Simulation summary

Calculations on SrAmHfTiO6 (space group F-43m) with r2SCAN+U yield a small-sphere absorption in water over the 400–700 nm range of 1.3 μm²/μm³ and a small-sphere absorption in water over the 700–1350 nm range of 6.8 μm²/μm³.
Calculations on NaFe3(SO4)2(OH)6 (space group C2) with r2SCAN+U yield a hole effective mass along the b axis of 3.4 m_0 and a mh* (20° from c*) of 7.5 m_0.
With r2SCAN+rVV10, we obtain for Tl2BrF3 (space group C2/m) a theoretical electronic band gap of 1.9 eV.
With r²SCAN, we obtain for tetragonal TmB₂C₂ (space group No. 127) a λ at the reflectance dip of 440 nm and a R at the reflectance dip of 21 %.
Calculations on Rb2NdPuTe4 (space group P2/m) with r2SCAN+rVV10 shifted to the HSE06 gap yield a long-wavelength limit of the optical refractive index n∞ of 2.40, an electronic contribution to the dielectric constant of 5.77, a n(589 nm) of 2.69, a birefringence Δn at long wavelengths of 0.194, a refractive-index anisotropy at 589 nm of 0.370 and a direct-transition absorption onset at α = 1 × 10⁴ cm⁻¹ of 2.14 eV.
With r²SCAN, we obtain for orthorhombic Sr₂Ca₂Mg₃ (space group No. 65) a width of the hyperbolic region of 0.00 eV and a mean imaginary part of the interband dielectric function from 800 to 2500 nm of 21.
With r2SCAN+U, we obtain for orthorhombic Sr₂MnGaO₅ (space group No. 46) an energy above the convex hull of 0.0 meV atom⁻¹ and a D_calc of 5.25 g/cc.
Calculations on tetragonal Nb₁₄WFe (space group No. 123) with r²SCAN yield a N(EF) of 1.10 per eV per atom.
With r²SCAN, we obtain for Sn-119 Moessbauer spectrometry of orthorhombic SrMg₅Sn₂ (space group No. 71) a tin isomer shift referenced to SnO₂ or CaSnO₃ of 1.88 mm/s, a Sn quadrupole splitting of 0.34 mm/s, a principal component of the electric field gradient at the tin site of -3.94 ×10²¹ V/m² and an EFG asymmetry parameter η at the Sn site of 0.59.
With r²SCAN, we obtain for Sr4InO5 (space group I4) a mean Bader effective charge QB of Sr of 1.54 e, a mean Bader effective charge QB of In of 1.13 e and a mean Bader effective charge QB of O of -1.46 e.
Calculations on Cs3TlMo2O8 (space group P-3m1) with r2SCAN + spin-orbit coupling yield a SOC-induced valence-band spin splitting of 0.00 meV, a valence-band spin-splitting strength αv of 0.00 eV Å, a spin splitting ΔCB of 0.00 meV and a SOC-induced spin-splitting parameter α (conduction band) of 0.00 eV Å.
Calculations on VFe14Ir (space group Cmmm) with r²SCAN yield a Fermi-level density of states g(EF) in the presence of SOC of 0.51 per eV per atom and a cohesion energy calculated with SO coupling of 4.81 eV atom⁻¹.
Calculations on monoclinic Fr₂Mn₃Cl₈ (space group No. 12) with r2SCAN+U+rVV10 yield a Néel temperature of 4.1 K, a MFA critical temperature Tc of 13 K, a Curie–Weiss temperature of 8.0 K, a total magnon bandwidth W_mag of 2.5 meV and a maximum spin wave speed c_max of 0.23 km s⁻¹.
With r²SCAN, we obtain for BaNd2MnS5 (space group I4/mcm) a mean Bader effective charge QB of Ba of 1.53 e, a mean Bader effective charge QB of Nd of 1.95 e, a mean Bader effective charge QB of Mn of 1.17 e and a mean Bader effective charge QB of S of -1.32 e.
With r²SCAN, we obtain for HfCo2Pd (space group P4/mmm) a N(EF) of 0.51 per eV per atom.
With r²SCAN, we obtain for tetragonal BaPd₄Bi₂ (space group No. 140) an unscreened plasma energy of the conduction electrons of 4.25 eV, a minimum principal-axis bare plasma energy ħω_p,min of 3.69 eV, a lowest bulk plasmon energy of 10.13 eV, a solar absorptance of an opaque sample of 47 %, a fraction of daylight transmitted by a 10-nm-thick film of 36 % and a width of the hyperbolic region of 0.00 eV.